Crystal, Space group, Case, Method, Remark, Result, expt.
Na3LiI4, P-43m, -, DFT (PBE), without LO-TO splitting, highest zone-center phonon frequency 252 cm⁻¹, -
Pb2SnSSe2, Immm, +1.5% strain applied along the [100] axis, DFT (PBEsol), -, calculated band gap 0.0 eV, -
WVO4, P2/m, -, hybrid DFT (HSE06), -, calculated band gap 0.0 eV, -
β-Sn, I41/amd, -2% biaxial strain in the (001) plane, PW91, without LO-TO splitting, highest zone-center phonon frequency 142 cm⁻¹, "unstrained Sn (β-Sn, I41/amd): highest zone-centre phonon = 132.5 cm⁻¹ (Γ5 mode, neutron scattering)"
MgCd2, Fd-3m, -, DFT (PBE), without LO-TO splitting, highest zone-center phonon frequency 213 cm⁻¹, -
GeSi7, P-43m, "under biaxial strain of -2.25% in the (001) plane, other dimensions fixed", DFT (PBE), -, lowest optical phonon at the zone centre (negative if imaginary) 109.1 cm⁻¹, -
Co3Ni4Ag, P2/m, -, WC, -, density of states within about 0.2 eV of the Fermi level 1.316 states/eV per atom; spin polarisation near the Fermi level -75.09 %; largest spin moment on one atom 1.790 μB, -
WSnTe4, P3m1, -, r²SCAN+rVV10, -, density of states within about 0.2 eV of the Fermi level 0.444 states/eV per atom, -